Computed values

When an O atom (bonded to 1 Ga and 3 Zn at 1.81 to 2.21 Å) in a-GaZnO (Ga:Zn = 1:2) (defect-free, melt-quenched sample 4) is calculated with DFT-r2SCAN (remark: such values missed their lab check; a learned potential made the glass), the C_Q(¹⁷O) is -3.36 MHz and the electric field gradient asymmetry parameter is 0.48.
When an O atom (bonded to 4 In; 3.04 Å from the defect) (the higher in coupling of 2 such) at an O vacancy holding one H (charge +1; as H on metal; the missing O was bonded to 4 In; nearest metals In at 2.0 Å, In at 2.4 Å, In at 2.5 Å, In at 2.6 Å and In at 3.4 Å) in amorphous In2O3 is calculated with DFT-r2SCAN (remark: such values missed their lab check; a learned potential made the glass), the C_Q(¹⁷O) is 2.14 MHz and the electric field gradient asymmetry parameter is 0.59.
When an O atom (bonded to 2 In, 1 Ga and 1 Zn; 2.84 Å from the defect) at interstitial H (charge -1; as H on metal; nearest metals Zn at 1.6 Å, In at 2.0 Å, In at 2.7 Å, Ga at 3.1 Å and In at 3.4 Å) in a-InGaZnO (In:Ga:Zn = 3:1:1) is calculated with LAK on r2SCAN geometries (remark: such values missed their lab check; a learned potential made the glass; usually not the lowest form at this charge), the C_Q(¹⁷O) is -3.32 MHz.
When an O atom (bonded to 2 In and 2 Zn; 3.89 Å from the defect) at interstitial H (charge -1; as a hydroxyl; nearest metals In at 2.5 Å, In at 2.7 Å, In at 2.8 Å, In at 2.8 Å and In at 3.1 Å) in amorphous In-Zn oxide (In:Zn = 1:1) is calculated with DFT-r2SCAN (remark: such values missed their lab check; a learned potential made the glass; it may ionize in a larger cell; metals trap two of the electrons, and in HSE06 such forms are almost never as stable as charge +1), the C_Q(¹⁷O) is -1.96 MHz and the electric field gradient asymmetry parameter is 0.57.
When an O atom (bonded to 2 In and 1 Ga; 3.20 Å from the defect) at an O vacancy (charge +2; the missing O was bonded to 1 In and 2 Ga; nearest metals Ga at 2.1 Å, Ga at 2.2 Å, In at 2.9 Å, In at 3.3 Å and Ga at 3.4 Å) in a-InGaO (In:Ga = 1:2) is calculated with LAK on r2SCAN geometries (remark: such values missed their lab check; a learned potential made the glass), the C_Q(¹⁷O) is 4.47 MHz.
When an O atom (bonded to 1 In and 2 Ga; 3.91 Å from the defect) at interstitial H (charge -1; as H on metal; nearest metals Ga at 1.7 Å, Ga at 1.8 Å, Ga at 2.7 Å, Ga at 2.9 Å and Zn at 3.2 Å) in a-InGaZnO (In:Ga:Zn = 1:4:1) is calculated with HSE06 on r2SCAN geometries (remark: such values missed their lab check; a learned potential made the glass; usually not the lowest form at this charge), the C_Q(¹⁷O) is 4.77 MHz.
When an O atom (bonded to 4 Zn at 1.96 to 2.08 Å) in amorphous In-Zn oxide (In:Zn = 1:3) (defect-free, quenched sample 6) is calculated with DFT-r2SCAN (remark: such values missed their lab check; a learned potential made the glass), the C_Q(¹⁷O) is 1.93 MHz and the electric field gradient asymmetry parameter is 0.69.
We ran DFT-r2SCAN on an O atom (bonded to 2 Ga and 1 Zn at 1.82 to 2.01 Å) in amorphous Ga-Zn oxide (Ga:Zn = 2:1) (defect-free, quenched sample 4) (remark: such values missed their lab check; a learned potential made the glass) and found that its C_Q(¹⁷O) is 5.22 MHz and its electric field gradient asymmetry parameter is 0.74.
When an O atom (bonded to 2 Ga and 1 Zn at 1.85 to 2.07 Å) in a-InGaZnO (In:Ga:Zn = 1:2:1) (defect-free, melt-quenched sample 6) is calculated with DFT-r2SCAN (remark: such values missed their lab check; a learned potential made the glass), the C_Q(¹⁷O) is 4.55 MHz and the electric field gradient asymmetry parameter is 0.30.
We ran DFT-r2SCAN on an O atom (bonded to 2 In and 2 Zn; 3.93 Å from the defect) at an O vacancy with one H 2.7 Å away (charge -1; as H on metal; the missing O was bonded to 4 Zn; the metals nearest to the vacant site are Zn at 1.6 Å, Zn at 1.7 Å, Zn at 1.7 Å, Zn at 2.8 Å and Zn at 3.1 Å) in a-InZnO (In:Zn = 1:5) (remark: such values missed their lab check; a learned potential made the glass; metals trap two of the electrons, and in HSE06 such forms are almost never as stable as charge +1) and found that its C_Q(¹⁷O) is 1.38 MHz and its electric field gradient asymmetry parameter is 0.86.
When an O atom (bonded to 2 Ga and 1 Zn; 3.09 Å from the defect) at an O vacancy with one H 2.2 Å away (charge -1; as H on metal; the missing O was bonded to 1 Ga and 2 Zn; the metals nearest to the vacant site are Zn at 1.6 Å, Ga at 1.7 Å, Zn at 1.7 Å, Zn at 2.7 Å and Zn at 3.3 Å) in amorphous InGaZnO4 (a-InGaZnO4) is calculated with LAK on r2SCAN geometries (remark: such values missed their lab check; a learned potential made the glass; it may ionize in a larger cell; metals trap two of the electrons, and in HSE06 such forms are almost never as stable as charge +1), the C_Q(¹⁷O) is 3.92 MHz.
When an O atom (neighbours Ga at 1.84 Å (which has 4 O), Ga at 1.84 Å (4 O), Zn at 2.06 Å (4 O); 2.35 Å from the defect) at an O vacancy (charge +2; the missing O was bonded to 3 Ga and 1 Zn; nearest metals Zn at 2.3 Å, Ga at 2.4 Å, Ga at 2.5 Å, Ga at 2.6 Å and Ga at 3.2 Å) in amorphous Ga-Zn oxide (Ga:Zn = 5:1) is calculated with LAK on r2SCAN geometries (remark: such values missed their lab check; a learned potential made the glass; includes a lasting rearrangement of the glass), the C_Q(¹⁷O) is 4.90 MHz and the electric field gradient asymmetry parameter is 0.24.